Computed values

## YZrTe4 (yttrium zirconium telluride) in P2/m
r2SCAN+rVV10 results
distance between the nearest zirconium and tellurium atoms: 2.90 Å
distance between the nearest yttrium and tellurium atoms: 3.03 Å

## Cs2Tl2Se3 (cesium thallium selenide) in C2/m
r2SCAN+rVV10 results
distance between the nearest thallium and selenium atoms: 2.75 Å
distance between the nearest cesium and selenium atoms: 3.56 Å